DFT results

DFT (PBE) run on La4Zr3O12 (P-1) finished: total magnetic moment per atom = 0.0 μB per atom
r2SCAN+rVV10 run on Au₅Gd₂Mg₃ (R-3m) finished: total magnetic moment per atom = 0.0 μB per atom
DFT (PBEsol) run on NiO₆V₂ (P2₁/c) finished: formation energy from the elements = -2.0 eV atom⁻¹
DFT (PBE) run on CuGe₂IrNd (P4/nmm) finished: average volume per atom = 19 Å^3/atom
r2SCAN+U+rVV10 run on Mn2SnBr6 (Pnnm) finished: average volume per atom = 29 Å^3/atom
r2SCAN+U run on Cl₆K₂MnNi (P2₁/c) finished: max. atomic moment = 4.45 μ_B, magnetic polarization J = 0.00 T, energy change from FM to the most stable non-FM ordering = -72 meV per magnetic atom
DFT (r2SCAN) run on ClNaO₄ (I-42m) finished: formation energy from the elements = -0.6 eV atom⁻¹ [experimental value: ClNaO4 (Cmcm): formation enthalpy = -383.3 kJ/mol (298 K)]
r2SCAN+U+rVV10 run on FFeO₃Sr₂ (P4/nmm) finished: formation energy from the elements = -2.9 eV atom⁻¹
DFT (r2SCAN) run on Li2EuBO4 (I-42m) finished: average volume per atom = 9 Å^3/atom
hybrid DFT (HSE06) run on La₂O₆TiV (R-3) finished: max. atomic moment = 2.06 μ_B, magnetic polarization J = 0.00 T, energy change from FM to the most stable non-FM ordering = -17 meV per magnetic atom
DFT (r2SCAN) run on Co₄KS₄ (I4/m) finished: volumetric mass density = 4.01 g/cc, energy relative to competing phases = 88 meV per atom, cohesive energy per atom = 4.07 eV atom⁻¹, DOS at the Fermi level = 0.33 per eV per atom
DFT (r2SCAN) run on IrLiO₃ (C2/c) finished: calculated VBM–CBM gap = 0.4 eV